Formula, Symmetry, Theory, Remark, Result
IrO2, P42/mnm, "r²SCAN, for the best-conducting or the mean polarisation", above a zero of ε1 at 1.79 eV that is too damped to count, first plasmon energy E_p (best-conducting or mean polarisation) 8.73 eV
Na₃Hg₆Sn₄F₂₃, "P1, No. 1", "r²SCAN with independent particles and HSE06's gap, at 589 nm", -, birefringence at 589 nm (if below the direct band gap) 0.648; index of refraction at λ = 589 nm (if hν is below the direct bandgap) 1.91